Computed values

## Ti2TaRe3 intermetallic (space group P3m1)
HSE results
remark: doubtful: it includes the strain energy of another functional's geometry
E_f: -0.40 eV/atom

## K3SbSe3 (space group R3m), on the lattice of K3SbTe3
r²SCAN results
ε(0): 10.4

## TiPt4Al3 intermetallic (space group I4/mmm)
rVV10 results
electronic density of states near the Fermi level (within about 0.2 eV): 0.469 states/eV per atom

## zirconium niobium gallium nitride (Zr3NbGa2N2) (space group P3m1), fixed Ti3NbGa2N2 cell
GGA-PBEsol results
remark: without LO-TO splitting
highest-frequency Γ mode without LO–TO splitting: 663 cm^-1

## HfSiO4 (space group I41/amd)
HSE06+BSE results
binding energy of the first direct exciton: 1.020 eV
lowest bright exciton energy: 6.610 eV
n(589 nm) with excitonic effects: 2.013

## Zr2InN (space group R-3m)
SevenNet-0 (machine-learned potential) results
minimum optical phonon frequency ω_min at the Γ point (imaginary modes negative): 69.14 cm^-1

## ZrNbPd2Ga2 (space group Pm)
PET-OMat-S (machine-learned potential) results
highest Gamma-point phonon wavenumber of the calculated cell: 235.8 cm^-1
ΔE_mix vs. I4mm NbPdGa and I4mm ZrPdGa: 0.233 meV atom⁻¹

## Mg3Y2Lu intermetallic (space group P4/mmm)
rMS-RPBEl results
E_f: -0.09 eV/atom

## WZ InP, (11-20) biaxial strain, ε = -0.8%
GGA-PBEsol results
minimum optical phonon frequency ω_min at the Γ point (imaginary modes negative): 48.25 cm^-1

## AlBN2 (space group Pmn21), under 8 GPa
r²SCAN results
cell parameter a: 2.799 Å
lattice parameter b: 4.989 Å
lattice constant c: 4.460 Å
ρ: 3.508 g/cc
nearest-neighbor distance averaged over all atoms: 1.623 Å
smallest first-neighbour distance of nitrogen: 1.537 Å

## lithium scandium telluride (LiScTe2) (space group P-3m1)
MACE-MPA-0 (machine-learned potential) results
G_Hill: 23.49 GPa
aggregate Young's modulus Y (VRH): 58.05 GPa
elastic tensor component C11: 72.21 GPa
elastic tensor component C12: 21.58 GPa
elastic tensor component C13: 16.95 GPa
elastic tensor component C33: 74.20 GPa

## I8Br3Cl (space group P1)
PBEsol+D3(BJ) results
remark: doubtful: it includes the strain energy of another functional's geometry
E_f: -0.54 eV/atom